We ran LAK on r²SCAN geometries on F-43m SiGe containing 8.7×10²⁰ cm⁻³ of N_Ge defects (3.7% of Ge sites) (ordered alloy, periodic array of neutral dopants, at the undoped r2SCAN lattice, site symmetry 3m, no spin-orbit coupling) (remark: not checked against measurements; another form is close in energy, and other methods may prefer it) and found that its theoretical VBM-referenced mean energy of the in-gap impurity band (IB) for minority spin is 0.90 eV, its theoretical bottom of the in-gap minority-spin impurity band, measured from the valence band maximum is 0.21 eV, its theoretical top of the spin-down (minority) in-gap impurity band, referenced to the valence band top is 1.26 eV, its occupancy of the minority-spin in-gap impurity band is 0.0 %, its N contribution to the minority-spin impurity band in the band gap is 12 % and its proportion of the impurity-induced minority-spin gap states on the nitrogen atom's nearest neighbours is 32 %.
When the elementary step cyclo[C(CH2CH3)CH2CH2CH2CH]_ads → cyclo[C(CH2CH3)CH2CH2CHCH]_ads + H_ads at the Si-terminated NiSi2(111) surface is calculated with harmonic transition-state theory on rev-vdW-DF2 (remark: this method missed its lab check on barriers), the log10(k_1/s⁻¹), forward step, T = 200 °C is 5.0, the log10(k_1/s⁻¹), forward step, T = 300 °C is 6.6, the log10(k_1/s⁻¹), forward step, T = 400 °C is 7.8, the log10 k_b (s⁻¹ per site, unit coverages) at 300 °C is 5.1 and the log10 of the reactive sticking coefficient at 300 °C is -2.9.
We ran r²SCAN on an O atom (bonded to 3 In; 3.06 Å from the defect) at an O vacancy holding one H (charge +1; as H on metal; the missing O was bonded to 2 In and 1 Zn; nearest metals In at 1.9 Å, In at 2.0 Å, In at 3.2 Å, Zn at 3.4 Å and In at 3.4 Å) in amorphous InGaZnO4 of low density (5.53 g/cm³) (remark: such values missed their lab check; a learned potential made the glass; includes a lasting rearrangement of the glass) and found that its C_Q(¹⁷O) is 4.46 MHz and its η (EFG) is 0.49.
We ran RPBE//rev-vdW-DF2 on *H2O → *OH + *H on Ir(111) predosed with oxygen to 5.8 atoms nm⁻² (1.03 nm² cell) and found that its E_TS − E_IS, with the adsorbed reactant as initial state is 1.11 eV, its reverse activation barrier from the separately adsorbed products is 0.58 eV and its change in apparent activation energy relative to the clean surface, both measured from the gas phase is 0.06 eV.
We ran r²SCAN+rVV10 on rock salt AlN with Sc on 25% of the cation sites (stress-free, one quasi-random Al36Sc12N48 cell) and found that its cell parameter a is 4.170 Å.
When the gas-phase dissociative ionization e⁻ + CHFClBr → CFClBr + H⁺ + 2 e⁻ is calculated with ωB97M-V//ωB97X-D3(BJ), the thermochemical threshold at 0 K is 17.57 eV.
When polar Pca2₁ HfO2 with cation-site fractions of 12.5% Gd and 12.5% Nb (stress-free, one quasi-random Hf24Gd4Nb4O64 cell, single domain, axis 1 the long one and 3 along the polarization as counted from fluorite) is calculated with DFT-LDA (remark: not checked against measurements), the elastic constant C11 is 383 GPa, the elastic constant C22 is 391 GPa, the elastic constant C33 is 360 GPa, the elastic constant C23 is 133 GPa, the elastic constant C13 is 122 GPa and the elastic constant C12 is 159 GPa.
We ran ωB97X-D3(BJ) on gaseous AlBr (name: aluminium monobromide) and found that its E_ZPE is 0.024 eV and its ω_e is 389 cm^-1.
When the reaction Ru(C2H5)Cp(CO)2(g) + 7/2 N2H4(g) → Ru(s) + 7 HCN(g) + 2 CO(g) + 17/2 H2(g) is calculated with rev-vdW-DF2 (remark: this method missed its lab check, putting depositions too far uphill), the reaction energy (electronic) is 10.14 eV, the Gibbs free energy change at 200 °C for gaseous reactants and products each at 1 bar is -0.93 eV, the Gibbs free energy change at 300 °C for gaseous reactants and products each at 1 bar is -2.73 eV and the Gibbs free energy change at 400 °C for gaseous reactants and products each at 1 bar is -4.56 eV.
We ran LAK on Rh (remark: not checked against measurements) and found that its specific Sharvin conductance, (001) plane is 2.40 ×10¹⁵ S/m², its specific Sharvin conductance, (110) plane is 2.34 ×10¹⁵ S/m², its specific Sharvin conductance, (111) plane is 2.23 ×10¹⁵ S/m² and its average Sharvin conductance per unit area over all plane orientations is 2.34 ×10¹⁵ S/m².
When HfCl4 adsorbed on a full inhibitor layer of 3-hexyne (bound by hexyne → C6H9* + H*; 2.6 per nm²) on bare TiSi2(001) in the C54 phase (1.57 nm² cell) is calculated with transition-state theory on optB88-vdW//r²SCAN+rVV10 (remark: not checked against measurements; the slab has a lower form; with estimated vibrations), the log10[k_des,mol (s⁻¹)] at 150 °C is 11.2, the log10[k_des,mol (s⁻¹)] at 250 °C is 12.3 and the log10[k_des,mol (s⁻¹)] at 350 °C is 12.9.
When a free-standing (100) film of 6 cation layers cut from brookite (Pbca) TiO2 (indexed on a 9.2 × 5.4 × 5.1 Å cell, in-plane lattice relaxed, with areas as cut, bare) is calculated with r²SCAN+rVV10 (remark: not checked against measurements), the mean d(M–O_2c) at the surface is 1.83 Å, the mean QTAIM charge of surface O with 2 nearest-neighbour cations is -1.07 e, the mean d(M–O_3c) at the surface is 1.95 Å and the mean QTAIM charge of surface O with 3 nearest-neighbour cations is -1.17 e.
We ran rev-vdW-DF2 on Al(C2H5)F2(ads) → AlF2(ads) + C2H5(ads) on mixed-terminated (Al/Co) CoAl(110) (remark: this method puts whole depositions too far uphill) and found that its ΔE_r (each adsorbed species calculated separately) is -0.23 eV.
When an isolated neutral As–Ru atom pair (lowest electronic state found, spin-unrestricted) is calculated with scalar-relativistic Hartree-Fock (remark: unlike r2SCAN's), the net number of unpaired electrons at 0.3 Å is 3, the net number of unpaired electrons at 0.6 Å is 3, the net number of unpaired electrons at 0.7 Å is 3, the net number of unpaired electrons at 1.1 Å is 3, the net number of unpaired electrons at 1.5 Å is 3 and the net number of unpaired electrons at 1.6 Å is 3.
When In incorporated on the Ga sublattice neighboring a N vacancy in GaN (net spin 0 μB at charge +1 and 1 μB at charge 0) is calculated with r²SCAN (remark: one charge would lose its carrier to a band; such energies were too low in their lab check), the Franck-Condon photoionization energy for electron release from charge 0 is 0.62 eV and the photon energy of vertical emission on hole capture at charge 0, if radiative is 1.75 eV.
When adsorbed C2H6 on Hf/N-terminated HfN(100) is calculated with rev-vdW-DF2 (remark: this method missed its lab check on binding energies; the program warned about an electronic state), the ΔG_ads (harmonic approximation, 200 °C, 10 Pa) is 0.72 eV, the ΔG_ads (harmonic approximation, 300 °C, 10 Pa) is 0.92 eV and the ΔG_ads (harmonic approximation, 400 °C, 10 Pa) is 1.11 eV.